Calculated properties

WC gives ordered Ba0.5Ca0.5N2 (C2, #5) (-3% (001) biaxial strain, out-of-plane dimension fixed) a calculated VBM–CBM gap of 0.00 eV.
MS2 gives RuRh2Ag (P3m1, #156) a density of states within about 0.2 eV of the Fermi energy of 1.349 states/eV per atom and an average Fermi velocity of 2.995 10⁵ m/s.